Computed values

At the transition-state theory on rev-vdW-DF2//r2SCAN+rVV10 (no better than guessing on published processes) level, the initial uptake of bis(ethylcyclopentadienyl)ruthenium after the inhibitor chlorotrimethylsilane (100 Pa; a full layer wherever it stays) on uncovered Ru(0001) vs. NH2/NH-terminated amorphous Si3N4 (4.3 and 4.3 per nm² respectively) (precursor partial pressure 10 Pa) (remark: this method missed its lab check on sticking probabilities; first steps on ideal surfaces, not a film's selectivity; one patch of a glass that a learned potential made; the slab has a lower form; this approach missed its lab check on selectivity; uptake on Ru(0001) may be too high; uptake on Si3N4 is rough) shows a base-10 logarithm of the uptake rate on Ru(0001) relative to Si3N4 at 150 °C of 24.3, a base-10 logarithm of the uptake rate on Ru(0001) relative to Si3N4 at 250 °C of 20.7 and a base-10 logarithm of the uptake rate on Ru(0001) relative to Si3N4 at 350 °C of 18.2.